DFT (LDA) gives magnetite (Fe3O4) (space group Fd-3m) a net magnetic moment μ of 0.56 μB per atom. When Fe3O4 (Fd-3m) is measured, the saturation moment per atom is 0.6 μB (0 K).